DFT results

LAK on r2SCAN geometries run on amorphous InGaZnO4 (cooled at 3 K/ps), Ga atom (bonded to 5 O; 3.41 Å from the defect) at an O vacancy holding two H (charge 0; as two H on metals; the missing O was bonded to 1 In, 1 Ga and 1 Zn; nearest metals Zn at 2.1 Å, In at 2.1 Å, Zn at 2.7 Å, Ga at 3.0 Å and Ga at 3.1 Å) (remark: such values missed their lab check; a learned potential made the glass) finished: ⁷¹Ga QCC (C_Q) = 14.5 MHz
r2SCAN meta-GGA run on amorphous indium gallium zinc oxide with an atomic ratio of In:Ga:Zn = 1:3:2, Ga atom (bonded to 4 O; 3.60 Å from the defect) at interstitial H (charge -1; as H on metal; nearest metals Zn at 1.7 Å, Zn at 2.1 Å, Ga at 2.5 Å, In at 3.2 Å and Zn at 3.4 Å) (remark: such values missed their lab check; a learned potential made the glass; usually not the lowest form at this charge) finished: ⁷¹Ga QCC (C_Q) = -22.7 MHz, electric-field-gradient (EFG) asymmetry η = 0.55
LAK on r2SCAN geometries run on amorphous In-Ga-Zn oxide (In:Ga:Zn = 1:2:1), Ga atom (bonded to 4 O; 3.42 Å from the defect) at an O vacancy holding two H (charge 0; as two H on metals; the missing O was bonded to 1 Ga and 3 Zn; nearest metals Zn at 1.7 Å, Zn at 1.9 Å, Zn at 1.9 Å, Ga at 2.4 Å and In at 3.5 Å) (remark: such values missed their lab check; a learned potential made the glass; includes a lasting rearrangement of the glass) finished: ⁷¹Ga QCC (C_Q) = 13.3 MHz
r2SCAN meta-GGA run on amorphous Ga-Zn oxide (Ga:Zn = 1:2), Ga atom (bonded to 4 O; 3.93 Å from the defect) at an O vacancy holding two H (charge 0; as two H on metals; the missing O was bonded to 1 Ga and 3 Zn; nearest metals Zn at 1.6 Å, Ga at 1.9 Å, Zn at 1.9 Å, Zn at 3.0 Å and Zn at 3.2 Å) (remark: such values missed their lab check; a learned potential made the glass) finished: ⁷¹Ga QCC (C_Q) = 30.1 MHz, electric-field-gradient (EFG) asymmetry η = 0.56
LAK on r2SCAN geometries run on a-GaZnO (Ga:Zn = 5:1), Ga atom (with a share of the trapped electrons; neighbours O at 1.86, 1.88 and 1.98 Å; nearest metal Ga at 2.38 Å; 1.7 Å from the defect) at an O vacancy holding one H (charge -1; as H on metal; the missing O was bonded to 2 Ga and 2 Zn; nearest metals Ga at 1.4 Å, Ga at 1.7 Å, Ga at 2.1 Å, Ga at 3.0 Å and Ga at 3.6 Å) (remark: such values missed their lab check; a learned potential made the glass; metals trap two of the electrons, and in HSE06 such forms are almost never as stable as charge +1) finished: ⁷¹Ga QCC (C_Q) = -29.7 MHz, electric-field-gradient (EFG) asymmetry η = 0.70
r2SCAN meta-GGA run on amorphous In-Ga-Zn oxide (In:Ga:Zn = 3:1:2), Ga atom (bonded to 4 O; 2.34 Å from the defect) at interstitial H (charge -1; as H on metal; nearest metals Zn at 1.8 Å, In at 1.8 Å, Ga at 2.3 Å, Zn at 2.6 Å and In at 3.5 Å) (remark: such values missed their lab check; a learned potential made the glass; usually not the lowest form at this charge) finished: ⁷¹Ga QCC (C_Q) = 19.5 MHz, electric-field-gradient (EFG) asymmetry η = 0.70
r2SCAN meta-GGA run on amorphous indium gallium zinc oxide with an atomic ratio of In:Ga:Zn = 4:1:1, Ga atom (bonded to 5 O at 1.93 to 1.99 Å), defect-free, melt-quenched sample 1 (remark: such values missed their lab check; a learned potential made the glass) finished: ⁷¹Ga QCC (C_Q) = 16.8 MHz, electric-field-gradient (EFG) asymmetry η = 0.55
HSE06 on r2SCAN geometries run on amorphous In-Ga-Zn oxide (In:Ga:Zn = 2:2:1), Ga atom (bonded to 4 O; 2.59 Å from the defect) at interstitial H (charge +1; as a hydroxyl; nearest metals Ga at 2.3 Å, Ga at 2.4 Å, Ga at 2.6 Å, Zn at 2.7 Å and In at 2.7 Å) (remark: such values missed their lab check; a learned potential made the glass) finished: ⁷¹Ga QCC (C_Q) = -15.7 MHz
r2SCAN meta-GGA run on amorphous indium gallium zinc oxide with an atomic ratio of In:Ga:Zn = 3:2:1, Ga atom (neighbours O at 1.88, 1.89, 1.92 and 2.00 Å; H at 1.70 Å; nearest metal Zn at 3.02 Å; 1.7 Å from the defect) at an O vacancy holding one H (charge -1; as H on metal; the missing O was bonded to 2 In and 2 Ga; nearest metals In at 2.0 Å, In at 2.3 Å, Ga at 2.3 Å, Ga at 2.3 Å and In at 2.9 Å) (remark: such values missed their lab check; a learned potential made the glass; it may ionize in a larger cell; metals trap two of the electrons, and in HSE06 such forms are almost never as stable as charge +1) finished: ⁷¹Ga QCC (C_Q) = 17.9 MHz, electric-field-gradient (EFG) asymmetry η = 0.34